compound	space group	method	ρ$_{ph}$(300 K) along the best-conducting direction (r2SCAN) [μΩ·cm]	r2SCAN electrical resistivity anisotropy ratio (max/min)	electron-phonon resistivity at 77 K in the Ziman approximation [μΩ·cm]	temperature coefficient of the phonon-limited resistivity at 300 K in r2SCAN [% per K]	electron transport lifetime τ$_{tr}$ at 300 K (Drude model, r2SCAN) [fs]	r2SCAN plasma frequency [eV]
CNZr$_{2}$	P4/mmm, no. 123	r2SCAN meta-GGA	12.82	1.19	1.02	0.47	8.9	6.18